DFT results

vdW-DF2 run on orthorhombic CuNbPtRu (Pmmm, no. 47) finished: average DOS within approximately ±0.2 eV of the Fermi level = 0.338 states/eV per atom, average band velocity magnitude at EF = 4.169 10⁵ m/s
DFT (PBEsol) run on Cu3AsS4 (P-43m) finished: average DOS within approximately ±0.2 eV of the Fermi level = 0.308 states/eV per atom
HSE06 hybrid DFT run on orthorhombic AlAs2Ga3N2 (Fmm2, no. 42) finished: average DOS within approximately ±0.2 eV of the Fermi level = 0.079 states/eV per atom
DFT (PBEsol) run on orthorhombic B2Fe3Mn (Fmm2, no. 42) finished: average DOS within approximately ±0.2 eV of the Fermi level = 0.994 states/eV per atom, DOS spin polarization near EF = 9.77 %, polycrystalline shear modulus in the Voigt-Reuss-Hill approximation = 164.9 GPa, Young's modulus (Voigt–Reuss–Hill average) = 400.4 GPa, largest atomic spin magnetic moment = 1.631 μB, isotropic Poisson ratio (VRH) = 0.214
r2SCAN meta-GGA run on hexagonal PtY (P63/mmc, no. 194) finished: average DOS within approximately ±0.2 eV of the Fermi level = 0.386 states/eV per atom, average band velocity magnitude at EF = 7.030 10⁵ m/s
HSE06 hybrid DFT run on orthorhombic Ag3CaGa2 (Cmmm, no. 65), -1% biaxial strain parallel to (001) finished: average DOS within approximately ±0.2 eV of the Fermi level = 0.262 states/eV per atom, strain energy = 1.700 meV/atom, mean biaxial stress (tension positive) = -1.421 GPa
r2SCAN meta-GGA run on tetragonal Ag2Zn (I4/mmm, no. 139) finished: average DOS within approximately ±0.2 eV of the Fermi level = 0.272 states/eV per atom, average band velocity magnitude at EF = 11.93 10⁵ m/s
DFT (PBEsol) run on Ti2RuPtGa2 (P-6m2) finished: average DOS within approximately ±0.2 eV of the Fermi level = 0.568 states/eV per atom, polycrystalline shear modulus in the Voigt-Reuss-Hill approximation = 50.36 GPa, Young's modulus (Voigt–Reuss–Hill average) = 138.5 GPa, elastic constant C11 = 314.4 GPa, elastic constant C12 = 181.2 GPa, elastic constant C13 = 101.7 GPa
DFT-LDA run on cubic PRhRu (F-43m, no. 216) finished: average DOS within approximately ±0.2 eV of the Fermi level = 0.942 states/eV per atom, average band velocity magnitude at EF = 4.792 10⁵ m/s
DFT-LDA run on hexagonal Al3RhSn2Ti3 (P-62m, no. 189), keeping the Sc3RhAl3Sn2 lattice finished: average DOS within approximately ±0.2 eV of the Fermi level = 1.104 states/eV per atom, largest atomic spin magnetic moment = 0.000 μB
rVV10 run on hexagonal AsHfPTi (P-6m2, no. 187) finished: average DOS within approximately ±0.2 eV of the Fermi level = 0.321 states/eV per atom
DFT-LDA run on hexagonal Cu2InPd3 (P-6m2, no. 187) finished: average DOS within approximately ±0.2 eV of the Fermi level = 0.970 states/eV per atom
r2SCAN+D3(BJ) run on Pt4Zn (I4/m) finished: average DOS within approximately ±0.2 eV of the Fermi level = 0.960 states/eV per atom
HSE06 hybrid DFT run on cubic Mn4TaZr (F-43m, no. 216), keeping the HfZrMn4 lattice finished: average DOS within approximately ±0.2 eV of the Fermi level = 0.335 states/eV per atom, DOS spin polarization near EF = 42.93 %, largest atomic spin magnetic moment = 3.865 μB
DFT (PBEsol) run on cubic InMnPd2 (Fm-3m, no. 225), +1.5% biaxial strain parallel to (001) finished: average DOS within approximately ±0.2 eV of the Fermi level = 0.494 states/eV per atom, average band velocity magnitude at EF = 6.731 10⁵ m/s, DOS spin polarization near EF = -24.87 %, largest atomic spin magnetic moment = 3.963 μB, strain energy = 0.721 meV/atom, mean biaxial stress (tension positive) = 0.405 GPa; vs experiment: unstrained InMnPd2 (cubic, Fm-3m): ordered moment = 4.3 μB (for Mn, 4.2 K)
HSE06 hybrid DFT run on tetragonal Au2BaGa2 (I4/mmm, no. 139), [001] axis strained by +2.25%, remaining dimensions unchanged finished: average DOS within approximately ±0.2 eV of the Fermi level = 0.459 states/eV per atom, strain energy = 2.163 meV/atom, axial stress under uniaxial loading (tensile positive) = 1.343 GPa
r2SCAN meta-GGA run on monoclinic N3VW2 (Cm, no. 8), keeping the TaW2N3 lattice finished: average DOS within approximately ±0.2 eV of the Fermi level = 0.579 states/eV per atom, orientationally averaged unscreened plasma frequency = 5.820 eV, direction-averaged ρλ = 7.091 10⁻¹⁶ Ω m²
WC run on trigonal Al3Ni2Ti (P-3m1, no. 164), keeping the CoNi2Al3 lattice finished: average DOS within approximately ±0.2 eV of the Fermi level = 0.485 states/eV per atom
AM05 run on Ta8In (I4/mmm) finished: average DOS within approximately ±0.2 eV of the Fermi level = 0.984 states/eV per atom
HSE06 hybrid DFT run on tetragonal GaY3 (P4/mmm, no. 123) finished: average DOS within approximately ±0.2 eV of the Fermi level = 0.829 states/eV per atom, average band velocity magnitude at EF = 3.126 10⁵ m/s
r2SCAN meta-GGA run on TiTa2W5 (I4/mmm) finished: average DOS within approximately ±0.2 eV of the Fermi level = 0.811 states/eV per atom
LAK run on tetragonal CuHg5 (P4/mmm, no. 123) finished: average DOS within approximately ±0.2 eV of the Fermi level = 0.307 states/eV per atom
HSE06 hybrid DFT run on cubic Cr4TaTi (F-43m, no. 216), -2% biaxial strain parallel to (110) finished: average DOS within approximately ±0.2 eV of the Fermi level = 0.402 states/eV per atom, strain energy = 12.88 meV/atom, mean biaxial stress (tension positive) = -8.278 GPa
WC run on hexagonal molybdenum diarsenide (P63/mmc, no. 194), keeping the CrAs2 lattice finished: average DOS within approximately ±0.2 eV of the Fermi level = 0.158 states/eV per atom